Simulation summary

With HSE06@PBE, we obtain for SrBa2F6 (space group P-3m1) a calculated VBM–CBM gap of 8.87 eV.